Simulation summary

ScBrI2 in C2/m, #12 (at 3 GPa) was studied in HSE06+D3, where its maximum first-shell Sc–neighbour separation r_max equals 2.834 Å and its relative volume variation equals -13.77 %.